First-principles data

Within DFT-PBEsol, Sr2Zn3Al (P-6m2) is found to have a DOS near EF (about ±0.4 eV) of 0.656 states/eV per atom.

Within DFT (r2SCAN), carbon substituting for phosphorus in HfRh6SiP3 (P-6) (16.7% C doping) is found to have a DOS near EF (about ±0.4 eV) of 0.427 states/eV per atom.

Boron substituting for carbon (site 2 of 5) in zirconium tantalum molybdenum carbide (Zr2Ta2MoC5) (Imm2) (on 1 of 15 sublattice sites) was studied in HSE12, where its DOS near EF (about ±0.4 eV) equals 0.189 states/eV per atom.

Neutral antisite silver on the zinc sublattice in intermetallic LaAg3Zn2 (P6/mmm) (36-atom simulation cell) was studied in r2SCAN+SOC, where its DOS near EF (about ±0.4 eV) equals 0.544 states/eV per atom.

Within DFT (r2SCAN), Hg substituting for Al (8-fold site) in BaGa4Al3 (P4/mmm) (1 in 12) is found to have a DOS near EF (about ±0.4 eV) of 0.277 states/eV per atom.

Within DFT (r2SCAN), a neutral rhodium vacancy in intermetallic Nb2Ir9Rh (P4/mmm) (48-atom simulation cell) is found to have a DOS near EF (about ±0.4 eV) of 0.732 states/eV per atom.

Within optB88-vdW, intermetallic Au3Ag9Sn4 (P3m1) is found to have a DOS near EF (about ±0.4 eV) of 0.343 states/eV per atom.

Within TASK, Li3Ag2Cu (Amm2) is found to have a DOS near EF (about ±0.4 eV) of 0.272 states/eV per atom.

Within r2SCAN+SOC, Ag substituting for Al in Ti2AlC MAX phase (P63/mmc) (1 in 8) is found to have a DOS near EF (about ±0.4 eV) of 0.455 states/eV per atom.

A neutral Rh vacancy in MnRhAsO (P4/nmm) (32-atom cell) was studied in DFT-PBEsol, where its DOS near EF (about ±0.4 eV) equals 0.397 states/eV per atom, its total magnetization of the cell equals 0.006 μ_B and its largest atomic spin magnetic moment equals 3.665 μ_B.

Within DFT (LDA), niobium substituting for zirconium in zirconium tungsten oxide (ZrWO4) (I41/amd) (on 1 of 4 sublattice sites) is found to have a DOS near EF (about ±0.4 eV) of 0.809 states/eV per atom.

palladium tin fluoride (PdSnF6) (R-3) was studied in DFT (LDA), where its DOS near EF (about ±0.4 eV) equals 0.607 states/eV per atom.

Molybdenum substituting for scandium (site 3 of 3) in scandium sulfide (Sc5S6) (C2/m) (on 1 of 15 sublattice sites) was studied in DFT (r2SCAN), where its DOS near EF (about ±0.4 eV) equals 0.375 states/eV per atom.

Within hybrid DFT (HSE06), a neutral arsenic vacancy in platinum arsenide (PtAs) (P-3m1) (36-atom simulation cell) is found to have a DOS near EF (about ±0.4 eV) of 0.333 states/eV per atom.

Within optPBE-vdW, intermetallic TaCo6Al (P4/mmm) is found to have a DOS near EF (about ±0.4 eV) of 1.389 states/eV per atom, a spin polarization ratio near the Fermi energy of -18.68 % and a largest atomic spin magnetic moment of 0.836 μ_B.

Within DFT-PBEsol, a neutral vanadium vacancy (next to 2 Rh and 6 V) in intermetallic V7Rh (Im-3m) (32-atom simulation cell) is found to have a DOS near EF (about ±0.4 eV) of 1.237 states/eV per atom.

Within DFT (r2SCAN), gold substituting for niobium in AlB2-type niobium diboride (P6/mmm) (on 1 of 8 sublattice sites) is found to have a DOS near EF (about ±0.4 eV) of 0.306 states/eV per atom.

Within hybrid DFT (HSE06), intermetallic Ti2MoGa2 (P4/mbm) is found to have a DOS near EF (about ±0.4 eV) of 0.474 states/eV per atom.

Within DFT (r2SCAN), a neutral sulfur interstitial in titanium tin tantalum sulfide (TiSnTaS6) (Cm) (27-atom simulation cell) is found to have a DOS near EF (about ±0.4 eV) of 0.353 states/eV per atom.

Gold substituting for silver in intermetallic ZrNi4Ag (F-43m) (on 1 of 4 sublattice sites) was studied in optB88-vdW, where its DOS near EF (about ±0.4 eV) equals 0.752 states/eV per atom.

strontium yttrium sulfide (SrY2S3) (P-3m1) was studied in hybrid DFT (HSE06), where its DOS near EF (about ±0.4 eV) equals 0.258 states/eV per atom.

Within AM05, scandium hafnium nitride (Sc2HfN2) (R-3m) is found to have a DOS near EF (about ±0.4 eV) of 0.564 states/eV per atom.

Within HSE12s, neutral antisite silver on the aluminum sublattice in intermetallic Ag2Zn5Al (I4/mmm) (32-atom simulation cell) is found to have a DOS near EF (about ±0.4 eV) of 0.232 states/eV per atom.

Neutral antisite tin on the strontium sublattice in strontium nickel tin antimonide (Sr2Ni4SnSb3) (P-4m2) (30-atom simulation cell) was studied in DFT-PBEsol, where its DOS near EF (about ±0.4 eV) equals 0.558 states/eV per atom.